First-principles data

Task: estimate the PBEsol result for La3BiO6 (No. 148).
Answer: static dielectric constant κ 30

Task: estimate the DD-r²SCANH result for KF2 (No. 166).
Answer: calculated minimum direct band gap 4.787 eV

Q: What does r2SCAN give for BaAuIn3 (I4mm) (+2% biaxial strain in the (110) plane, other dimensions held) (remark: without LO-TO splitting)?
A: The highest optical phonon frequency at Γ is 132 1/cm.

Task: estimate the HSE06 result for Tl3TaS4 (I-43m).
Answer: lowest q = 0 optical phonon frequency ν_opt (minus sign if imaginary) 21.93 1/cm

Task: estimate the AM05 result for AlSH (No. 187).
Answer: density of states within about 0.2 eV of the Fermi energy 0.163 states/eV per atom and average vF 7.665 10⁵ m/s

Q: What does HSE06 give for BaSr2Zn (No. 139)?
A: The formation energy per atom is -0.1 eV atom⁻¹.

Task: estimate the HSE06 result for ScAl2N3 (No. 119) (-2.25% uniaxial strain along [100], other dimensions held).
Answer: calculated minimum direct band gap 3.537 eV

Task: estimate the PET-MAD-S 1.6+D3(BJ) (machine-learned potential) result for Al5AsSb4 (No. 8).
Answer: B0 55 GPa

Q: What does HISS give for NbV2In (No. 123)?
A: The volume per atom is 16 Å^3/atom.

Task: estimate the LDA result for Hg4S2SeTe (No. 82) (remark: without LO-TO splitting).
Answer: highest optical phonon frequency at Γ 270 1/cm

Task: estimate the LDA+SOC result for Bi2Te3-type indium sesquitelluride (No. 166) (-1.2% uniaxial strain along [0001]).
Answer: density of states within about 0.2 eV of the Fermi energy 0.319 states/eV per atom

Task: estimate the PET-OMAD-S (machine-learned potential) result for Y4AgAl3 (No. 47).
Answer: B0 62 GPa

Q: What does LDA give for Sn3GeS2Se6 (No. 156) (+0.8% biaxial strain in the (0001) plane) (remark: doubtful: the gap is so narrow that the bands may be crossed or inverted)?
A: The calculated minimum direct band gap is 0.408 eV.

Q: What does M08-SO give for HfSnO4 (I-4m2) (-0.8% biaxial strain in the (110) plane)?
A: The calculated minimum direct band gap is 8.247 eV.

Task: estimate the BEEF-vdW result for ScNi4Pb (Cmmm).
Answer: volume per atom 16 Å^3/atom

Q: What does PBEsol give for CaZn2GaAl (Imm2)?
A: The B0 is 67 GPa.

Q: What does HSE06 give for HfTi2N (Cmmm)?
A: The volume per atom is 15 Å^3/atom.

Task: estimate the PBEsol result for NbO (P4/nmm).
Answer: density ρ 7.937 g/cc, mean nearest-neighbour distance 2.161 Å, unit-cell edge length a 2.845 Å, lattice parameter c 5.629 Å and average Nb-site bond length (6 nearest neighbors) 2.319 Å
In the lab, NbO (cubic, Pm-3m) shows a density of 7.3 g/cm³ (theoretical density).

Q: What does LDA give for ScRhGa5 (No. 123)?
A: The density of states within about 0.2 eV of the Fermi energy is 0.286 states/eV per atom.

Q: What does HSE06 give for Pb4GeSn3 (No. 38) (remark: without LO-TO splitting)?
A: The highest optical phonon frequency at Γ is 195 1/cm.

Q: What does PET-MAD-S 1.6 (machine-learned potential) give for PdCu2Sn2 (P-6m2)?
A: The formation energy per atom is -0.1 eV atom⁻¹.

Task: estimate the r2SCAN result for copper aluminum selenide (CuAlSe2) (No. 84) (+0.75% biaxial strain in the (001) plane) (remark: without LO-TO splitting).
Answer: highest optical phonon frequency at Γ 435 1/cm

Task: estimate the r2SCAN result for MgBe4S2Se3 (Imm2).
Answer: electron effective mass m* 0.41 m0

Task: estimate the HSE06 result for MgGaAlSe2STe (No. 1).
Answer: calculated band gap Eg 2.9 eV